Si diffusion along the Σ7 (321)[-111] symmetric tilt grain boundary in bcc W was studied in DFT-PBEsol (remark: the same calculation in r2SCAN missed its lab check), where its substitutional silicon energy relative to the most stable silicon state there equals 0.00 eV, its relative stability of the Si_W–V_W pair (energy above the most stable Si state there) equals 1.69 eV and its excess energy of interstitial or interstitialcy Si over the most favorable Si state there equals 0.49 eV.